Crystal & Space group & Functional & Heat of formation [eV per atom] \\
\hline
B₂As & C2/m, #12 & r2SCAN+rVV10 & -0.15 \\